Calculations on rhombohedral As3 Ga2 In3 P2 [R3m, #160] (under biaxial strain of -0.5% in the (0001) plane) with r2SCAN yield a strain energy per atom of 0.576 meV/atom and an average in-plane stress (σ<sub>xx</sub> + σ<sub>yy</sub>)/2 (tensile > 0) of -0.725 GPa.

With PW91, we obtain for α-quartz SiO2 [P3121] (-1.2% biaxial strain in the (0001) plane) a strain energy per atom of 0.772 meV/atom and an average in-plane stress (σ<sub>xx</sub> + σ<sub>yy</sub>)/2 (tensile > 0) of -0.890 GPa.

Calculations on orthorhombic As1 In8 P7 [Fmm2, #42] (under biaxial strain of +1% in the (001) plane) with GFN1-xTB (tight binding) yield a strain energy per atom of 1.196 meV/atom and an average in-plane stress (σ<sub>xx</sub> + σ<sub>yy</sub>)/2 (tensile > 0) of 0.719 GPa.

Calculations on tetragonal Ba1 O6 Pb1 Zr2 [P4/mmm, #123] (uniaxial [100] strain of +2%, laterally clamped) with PBE yield a strain energy per atom of 5.194 meV/atom and a tension-positive uniaxial stress of 5.327 GPa.

Calculations on trigonal C1 Nb1 Ta1 [P3m1, #156] (+1.2% uniaxial strain parallel to [1-100]) with PET-OMAD-S (machine-learned potential) yield a strain energy per atom of 1.636 meV/atom and a tension-positive uniaxial stress of 3.212 GPa.

Calculations on 2H-WSe2 [P63/mmc] (+1% biaxial strain in the (0001) plane) with PBE+D3(BJ) yield a strain energy per atom of 2.733 meV/atom and an average in-plane stress (σ<sub>xx</sub> + σ<sub>yy</sub>)/2 (tensile > 0) of 2.243 GPa.

With revPBE, we obtain for hexagonal I1 K10 N3 [P-6m2, #187] (+2.4% uniaxial strain parallel to [0001]) a strain energy per atom of 1.367 meV/atom and a tension-positive uniaxial stress of 0.452 GPa.

With PBEsol, we obtain for orthorhombic Hf1 Nb2 O8 Zr1 [Amm2, #38] ((001)-plane biaxial strain: +2%, cell clamped out of plane) a strain energy per atom of 15.86 meV/atom and an average in-plane stress (σ<sub>xx</sub> + σ<sub>yy</sub>)/2 (tensile > 0) of 11.92 GPa.

Calculations on tetragonal Cu1 Fe2 O6 Sr3 [P4/mmm, #123] (under biaxial strain of +0.8% in the (001) plane) with PET-OMat-S (machine-learned potential) yield a strain energy per atom of 1.520 meV/atom and an average in-plane stress (σ<sub>xx</sub> + σ<sub>yy</sub>)/2 (tensile > 0) of 2.160 GPa.

Calculations on monoclinic O5 Ti1 W1 [Pm, #6] (uniaxial [001] strain of -3.6%, laterally clamped) with PBEsol yield a strain energy per atom of 12.06 meV/atom and a tension-positive uniaxial stress of -9.211 GPa.

Calculations on cubic pyrochlore Sc<sub>2</sub>Ge<sub>2</sub>O<sub>7</sub> (under biaxial strain of +0.8% in the (111) plane) with rigid-ion Morse (force field) yield a strain energy per atom of 1.110 meV/atom and an average in-plane stress (σ<sub>xx</sub> + σ<sub>yy</sub>)/2 (tensile > 0) of 2.150 GPa.

With PBEsol, we obtain for orthorhombic Ge1 Mo1 O5 [Pmn2<sub>1</sub>, #31] (uniaxial [010] strain of +3%, laterally clamped) (remark: doubtful) a strain energy per atom of 12.71 meV/atom.

With MACE-MPA-0 (machine-learned potential), we obtain for tetragonal Ba1 Bi2 Co2 O1 [P4/mmm, #123] ((001)-plane biaxial strain: -2.25%, cell clamped out of plane) a strain energy per atom of 10.88 meV/atom and an average in-plane stress (σ<sub>xx</sub> + σ<sub>yy</sub>)/2 (tensile > 0) of -3.233 GPa.

Calculations on zinc-blende BeO (under biaxial strain of -0.8% in the (111) plane) with PET-OMat-S (machine-learned potential) yield a strain energy per atom of 1.377 meV/atom and an average in-plane stress (σ<sub>xx</sub> + σ<sub>yy</sub>)/2 (tensile > 0) of -4.081 GPa.

With r2SCAN, we obtain for CuPt-ordered InGaSb<sub>2</sub> (-1% uniaxial strain parallel to [11-20]) (remark: doubtful: it includes the strain energy of another functional's geometry) a strain energy per atom of 1.300 meV/atom.

Calculations on orthorhombic Al1 Co1 Ru1 [Cmcm, #63] ((001)-plane biaxial strain: +3%, cell clamped out of plane) with PBEsol (remark: doubtful) yield a strain energy per atom of 30.34 meV/atom.

Calculations on rhombohedral Li2 Nb1 O6 Ta1 [R3, #146] (under biaxial strain of +3% in the (0001) plane) with PET-OMAD-S (machine-learned potential) yield a strain energy per atom of 18.77 meV/atom and an average in-plane stress (σ<sub>xx</sub> + σ<sub>yy</sub>)/2 (tensile > 0) of 8.665 GPa.

With PBE+D3(BJ), we obtain for tetragonal Hg1 I4 Zn1 [P-4m2, #115] (under biaxial strain of +1.2% in the (001) plane) a strain energy per atom of 0.992 meV/atom and an average in-plane stress (σ<sub>xx</sub> + σ<sub>yy</sub>)/2 (tensile > 0) of 0.328 GPa.

With PBE, we obtain for orthorhombic Bi1 I4 Li1 [Imma, #74] (under biaxial strain of +1% in the (001) plane) a strain energy per atom of 0.362 meV/atom and an average in-plane stress (σ<sub>xx</sub> + σ<sub>yy</sub>)/2 (tensile > 0) of 0.158 GPa.

Calculations on 4H-Cu [P63/mmc] (+0.5% uniaxial strain along [11-20]) with EAM (force field) yield a strain energy per atom of 0.108 meV/atom and a tension-positive uniaxial stress of 0.577 GPa.

With SevenNet-0 (machine-learned potential), we obtain for trigonal C1 Ge4 Sn3 [P3m1, #156] (under biaxial strain of -0.75% in the (10-10) plane) a strain energy per atom of 0.336 meV/atom and an average in-plane stress (σ<sub>xx</sub> + σ<sub>yy</sub>)/2 (tensile > 0) of -0.407 GPa.

Calculations on rhombohedral Co1 Cr2 Fe1 O6 [R3, #146] (under biaxial strain of -0.5% in the (11-20) plane) with SevenNet-0 (machine-learned potential) yield a strain energy per atom of 0.279 meV/atom and an average in-plane stress (σ<sub>xx</sub> + σ<sub>yy</sub>)/2 (tensile > 0) of -0.903 GPa.

With PET-OMat-S (machine-learned potential), we obtain for Ga1 N1 (-1% uniaxial strain parallel to [1-100]) a strain energy per atom of 1.120 meV/atom and a tension-positive uniaxial stress of -3.014 GPa.

With r2SCAN, we obtain for a sheet of HfTiS2Se2 (+1.5% uniaxial strain along a shortest lattice vector, other dimensions held) a strain energy per atom of 1.903 meV/atom and a σ<sub>2D</sub> (uniaxial, tensile positive) of 1.179 N/m.

With PET-OMat-S+D3(BJ) (machine-learned potential), we obtain for monoclinic Hg1 Te8 Zn7 [Pm, #6] (under biaxial strain of +3% in the (010) plane) a strain energy per atom of 13.46 meV/atom and an average in-plane stress (σ<sub>xx</sub> + σ<sub>yy</sub>)/2 (tensile > 0) of 2.482 GPa.

With PET-OMAD-S (machine-learned potential), we obtain for orthorhombic Ga2 In2 Se1 Te3 [Fmm2, #42] (under biaxial strain of +2.4% in the (001) plane) a strain energy per atom of 5.545 meV/atom and an average in-plane stress (σ<sub>xx</sub> + σ<sub>yy</sub>)/2 (tensile > 0) of 1.304 GPa.

Calculations on monoclinic Cd1 Te2 Zn1 [Cm, #8] (under biaxial strain of -3% in the (001) plane) with bond-order (force field) yield a strain energy per atom of 11.44 meV/atom and an average in-plane stress (σ<sub>xx</sub> + σ<sub>yy</sub>)/2 (tensile > 0) of -2.048 GPa.

Calculations on CdZnW2O8 [P2] (-1.5% uniaxial strain along [010]) with LDA yield a strain energy per atom of 1.096 meV/atom and a tension-positive uniaxial stress of -1.894 GPa.

Calculations on monoclinic C2 N4 Nb3 Ta3 [Pm, #6] (under biaxial strain of -1.5% in the (010) plane) with PET-OMat-S (machine-learned potential) yield a strain energy per atom of 10.40 meV/atom and an average in-plane stress (σ<sub>xx</sub> + σ<sub>yy</sub>)/2 (tensile > 0) of -9.436 GPa.

Calculations on monoclinic Ge1 N4 Si1 Zn2 [P2<sub>1</sub>, #4] (uniaxial [100] strain of -3%, laterally clamped) with PBE yield a strain energy per atom of 10.76 meV/atom and a tension-positive uniaxial stress of -10.26 GPa.

Calculations on In1 P1 ((001)-plane biaxial strain: +2.4%, cell clamped out of plane) with GFN1-xTB (tight binding) yield a strain energy per atom of 13.20 meV/atom and an average in-plane stress (σ<sub>xx</sub> + σ<sub>yy</sub>)/2 (tensile > 0) of 3.132 GPa.

Calculations on monoclinic Mg5 S6 Zn1 [C2/m, #12] (+1% uniaxial strain parallel to [100]) with SevenNet-0 (machine-learned potential) yield a strain energy per atom of 0.528 meV/atom and a tension-positive uniaxial stress of 0.971 GPa.